{"formula": "SrAl4Se7", "sg": "Pmn21", "xc": "r2SCAN+rVV10", "average Bader charge of Sr [e]": 1.61, "average Bader charge of Al [e]": 2.23, "average Bader charge of Se [e]": -1.50}
{"formula": "MgCuAu2", "sg": "P4/mmm", "xc": "r2SCAN meta-GGA", "principal component of the electric field gradient at the magnesium site [×10²¹ V/m²]": 0.02, "principal component of the electric field gradient at the copper site [×10²¹ V/m²]": 0.93, "asymmetry parameter of the electric field gradient at Cu": 0.00, "modulus of the copper nuclear quadrupole coupling e²Qq/h [MHz]": 4.97, "maximum copper nuclear quadrupole resonance (NQR) frequency [MHz]": 2.49}
{"formula": "Cs2RuCl6", "sg": "Fm-3m", "xc": "r2SCAN+rVV10", "Cs 5p electron count per atom (filled states)": 6.0, "cesium 5p band centre (filled states only, valence band top at zero) [eV]": -6.86, "Ru 4d electron count per atom (filled states)": 6.2, "ruthenium 4d band centre (filled states only, valence band top at zero) [eV]": -3.43, "Cl 3p electron count per atom (filled states)": 5.5, "chlorine 3p band centre (filled states only, valence band top at zero) [eV]": -2.60}
{"formula": "Sr3Ga2Al", "sg": "P21/c", "xc": "r2SCAN meta-GGA", "N(E_F) [per eV per atom]": 0.50}
{"formula": "Sc6SnGe2Se3", "sg": "C2/m", "xc": "r2SCAN meta-GGA", "C44 [GPa]": 64.5, "C55 [GPa]": 39.4, "C66 [GPa]": 36.8, "C15 [GPa]": 9.4, "C25 [GPa]": -5.1, "C35 [GPa]": -10.6}
{"formula": "Mg8Ag2Al", "sg": "Imm2", "xc": "r2SCAN meta-GGA", "Ag 4d electron count per atom (filled states)": 9.9, "silver 4d band centre (filled states only, Fermi level at zero) [eV]": -5.51, "Al 3p electron count per atom (filled states)": 3.9, "aluminum 3p band centre (filled states only, Fermi level at zero) [eV]": -2.46}
{"formula": "Bi2Ta3S6", "sg": "P63/mcm", "xc": "r2SCAN meta-GGA", "principal component of the electric field gradient at the bismuth site [×10²¹ V/m²]": 82.1, "asymmetry parameter of the electric field gradient at Bi": 0.00, "modulus of the bismuth nuclear quadrupole coupling e²Qq/h [MHz]": 838, "maximum bismuth nuclear quadrupole resonance (NQR) frequency [MHz]": 140, "principal component of the electric field gradient at the tantalum site [×10²¹ V/m²]": -10.8, "asymmetry parameter of the electric field gradient at Ta": 0.29}
{"formula": "RhIr2Pt2", "sg": "C2/m", "xc": "r2SCAN meta-GGA", "bulk modulus [GPa]": 316}
{"formula": "Ca4AsI5", "sg": "C2/m", "xc": "r2SCAN+rVV10", "principal component of the electric field gradient at the arsenic site [×10²¹ V/m²]": -0.77, "asymmetry parameter of the electric field gradient at As": 0.80, "modulus of the arsenic nuclear quadrupole coupling e²Qq/h [MHz]": 5.80, "maximum arsenic nuclear quadrupole resonance (NQR) frequency [MHz]": 3.19}
{"formula": "CuSeO3", "sg": "P21/c", "xc": "r2SCAN+rVV10", "effective mass of electrons [m_e]": 21.00}
{"formula": "ScIrGa", "sg": "Pnma", "xc": "r2SCAN meta-GGA", "Sc 3d projected DOS at the Fermi level (states/eV per Sc atom)": 0.56, "Ir 5d projected DOS at the Fermi level (states/eV per Ir atom)": 0.34, "Ga 4s projected DOS at the Fermi level (states/eV per Ga atom)": 0.037, "Ga 4p projected DOS at the Fermi level (states/eV per Ga atom)": 0.44}
{"formula": "Ca2Ni6As5", "sg": "I4/mmm", "xc": "r2SCAN meta-GGA", "Ca 3d projected DOS at the Fermi level (states/eV per Ca atom)": 0.32, "Ni 3d projected DOS at the Fermi level (states/eV per Ni atom)": 0.80, "As 4s projected DOS at the Fermi level (states/eV per As atom)": 0.040, "As 4p projected DOS at the Fermi level (states/eV per As atom)": 0.39}
{"formula": "Ac3TaO7", "sg": "Cmcm", "xc": "HSE06 hybrid DFT", "computed min. direct gap [eV]": 5.12, "computed SOC-corrected band gap [eV]": 4.88, "computed E_g^dir (with SOC) [eV]": 4.95}
{"formula": "Zr2NiP", "sg": "P21/m", "xc": "r2SCAN meta-GGA", "absorptive part ε_2 of the interband dielectric function averaged from 800 to 2500 nm": 33}
{"formula": "Au2ZrTe3", "sg": "P21/m", "xc": "r2SCAN+rVV10", "formation energy per atom [eV/atom]": -0.5}
{"formula": "Rh5IrB4", "sg": "C2/m", "xc": "r2SCAN meta-GGA", "N(E_F) with SOC [per eV per atom]": 0.48, "cohesive energy with SOC [eV/atom]": 6.07}
{"formula": "MnAuAl", "sg": "P4/mmm", "xc": "r2SCAN meta-GGA", "Re(ε) at 633 nm": -5.0, "absorptive part ε_2 of the complex permittivity for 633 nm light": 17}
{"formula": "TlCoZrSe3", "sg": "P21/m", "xc": "r2SCAN+rVV10", "computed min. direct gap [eV]": 0.75, "computed SOC-corrected band gap [eV]": 0.61}
{"formula": "HgGa2I2", "sg": "R-3m", "xc": "r2SCAN+rVV10", "splitting of the top two valence bands [eV]": 1.62}
{"formula": "Ca3TaAs3O", "sg": "Pnma", "xc": "r2SCAN meta-GGA", "electron m* (∥ b) [m_e]": 0.63, "electron effective mass along a [m_e]": 0.79, "electron mass parallel to the c-axis [m_e]": 1.1}
{"formula": "SrEr2Se4", "sg": "Pnma", "xc": "HSE06 hybrid DFT", "remark": "4f levels left out", "computed min. direct gap [eV]": 2.16}
{"formula": "Sr5Au2Bi5", "sg": "C2/m", "xc": "r2SCAN+rVV10", "worst-axis ρ_0λ [×10⁻¹⁶ Ω m²]": 103}
{"formula": "AgZnAl6", "sg": "Amm2", "xc": "r2SCAN meta-GGA", "principal component of the electric field gradient at the silver site [×10²¹ V/m²]": -0.57, "asymmetry parameter of the electric field gradient at Ag": 0.04, "principal component of the electric field gradient at the zinc site [×10²¹ V/m²]": -0.35, "asymmetry parameter of the electric field gradient at Zn": 0.99, "modulus of the zinc nuclear quadrupole coupling e²Qq/h [MHz]": 1.03, "maximum zinc nuclear quadrupole resonance (NQR) frequency [MHz]": 0.272}
{"formula": "HfCoGa5", "sg": "P4/mmm", "xc": "r2SCAN meta-GGA", "Hf 5d projected DOS at the Fermi level (states/eV per Hf atom)": 0.52, "Co 3d projected DOS at the Fermi level (states/eV per Co atom)": 0.58, "Ga 4s projected DOS at the Fermi level (states/eV per Ga atom)": 0.050, "Ga 4p projected DOS at the Fermi level (states/eV per Ga atom)": 0.16}
{"formula": "Li7N2I", "sg": "R3m", "xc": "r2SCAN shifted to the HSE06 gap", "ordinary refractive index at 589 nm": 2.20, "refractive index along the c axis at 589 nm": 2.23}
{"formula": "CdGa2Cl8", "sg": "C2/m", "xc": "r2SCAN+rVV10", "density of states effective mass for electrons [m_e]": 0.55, "300 K effective density of conduction-band states N_C [cm^-3]": 1e+19, "energy separation between the two lowest conduction bands [eV]": 0.83, "effective mass of a hole (m*_h) [m_e]": 4.8, "density-of-states mass m_d* for holes [m_e]": 6.4, "hole effective density of states (Nv) at room temperature [cm^-3]": 4.1e+20}
{"formula": "CaSe2", "sg": "I4/mcm", "xc": "r2SCAN shifted to the HSE06 gap", "ordinary refractive index at 589 nm": 3.09, "refractive index along the c axis at 589 nm": 2.37}
{"formula": "SrCa5S6", "sg": "C2/m", "xc": "r2SCAN meta-GGA", "Pugh's ductility index (B/G)": 1.44, "compressional wave velocity [km/s]": 6.41, "v_t [km/s]": 3.85, "average sound velocity [km/s]": 4.26, "T_D [K]": 440, "glass limit of κ_lat [W m-1 K-1]": 0.95}
{"formula": "BaNiF6", "sg": "R-3m", "xc": "r2SCAN+U", "atomic volume [Å³ per atom]": 14}
{"formula": "Ba2Fe2OSe2F2", "sg": "I4/mmm", "xc": "r2SCAN meta-GGA", "average Bader charge of Ba [e]": 1.59, "average Bader charge of Fe [e]": 1.15, "average Bader charge of O [e]": -1.35, "average Bader charge of Se [e]": -1.21, "average Bader charge of F [e]": -0.85}
{"formula": "ZnInGa4", "sg": "C2/m", "xc": "r2SCAN meta-GGA", "Re(ε) at 633 nm": -39, "absorptive part ε_2 of the complex permittivity for 633 nm light": 28}
{"formula": "Tl3LaTm2Se6", "sg": "C2/m", "xc": "r2SCAN+rVV10", "splitting of the top two valence bands [eV]": 1.00}